| crystal | case | functional | remark | ²⁷Al quadrupolar coupling constant [MHz] | Voronoi atomic spin population ρ [electrons] |
|---|---|---|---|---|---|
| theta-Al2O3 | N-F pair (N_{O}–F_{O}), charge -1, spin 1/2, on the O site with 3 Al at a mean 1.83 Å and the O site with 4 Al at a mean 1.93 Å, about C1 symmetry, nucleus: Al with 4 O at 1.78 to 1.85 Å, 2.6 Å from the atom with the most spin | r2SCAN on HSE06 geometries | this charge is never the stable one | 4.34 | 0.201 |